Computed values

Compound & Space group & System & Method & Remark & Result \\
\hline
LiNbRuSi & F-43m & - & DFT-LDA & - & calculated band gap 0.19 eV \\
copper vanadium selenide & Pmn21 & - & DFT (PBEsol) & doubtful: the gap is so narrow that the bands may be crossed or inverted & calculated band gap 0.13 eV \\
HgGaAlSe3Te & P1 & - & SevenNet-l3i5 (machine-learned potential) & - & energy of formation -0.53 eV/atom \\
PuRu3C & Pm-3m & - & PBEsol+SOC & - & density of states within about 0.2 eV of the Fermi level 1.546 states/eV per atom; largest spin moment on one atom 3.940 μB; largest orbital moment on one atom, in size 2.846 μB \\
MnPd5Bi & P4/mmm & moments aligned ↑↑↓ & GAM & - & largest spin moment on one atom 4.294 μB \\
KUCuS3 & Cmcm & +1.5% uniaxial strain along [001], other dimensions held & HSE06 hybrid DFT & - & largest spin moment on one atom 1.878 μB \\
YCoNi3Sn6 & Cm & (001) biaxial strain, ε_∥ = -3%, ε_⊥ = 0 & BLYP & - & density of states within about 0.4 eV of the Fermi level 0.551 states/eV per atom \\
Ta7Ir & Im-3m & - & r2SCAN meta-GGA & - & density 17.47 g/cm³; mean distance to the nearest neighbour 2.824 Å; lattice constant a 6.521 Å; mean distance from the Ir site to its 8 nearest neighbours 2.824 Å \\
WCu2Al & P4/mmm & - & r2SCAN meta-GGA & without LO-TO splitting & top optical phonon 312 cm-1 \\
HfV2WO10 & P4 & - & DFT (PBEsol) & - & energy of formation -2.48 eV/atom \\
indium & R-3m & - & r2SCAN meta-GGA & - & density of states within about 0.4 eV of the Fermi level 0.381 states/eV per atom \\
GaAl3P4 & Pmm2 & biaxially strained by -1.5% in the (100) plane & DFT (PBEsol) & without LO-TO splitting & top optical phonon 455 cm-1 \\
SrO4 & C2/c & +2.4% shear strain between [100] and [010] & DFT (PBEsol) & - & density of states within about 0.2 eV of the Fermi level 1.056 states/eV per atom; energy relative to the unstrained cell 0.392 meV/atom; shear stress 0.457 GPa \\
HfZr3Si8 & P-1 & - & DFT (PBEsol) & - & volume 16.2 Å³/atom \\
Ta11Mo & Immm & - & DFT (PBEsol) & - & density of states within about 0.4 eV of the Fermi level 1.210 states/eV per atom; shear modulus (Hill average) 69.61 GPa; Young's modulus (Hill average) 188.3 GPa; Poisson's ratio (Hill average) 0.352; longitudinal speed of sound in a polycrystal 4.293 km/s; transverse speed of sound in a polycrystal 2.050 km/s \\
WPdNi6 & P4/mmm & - & r2SCAN-L & doubtful: it includes the strain energy of another functional's geometry & energy of formation -0.02 eV/atom \\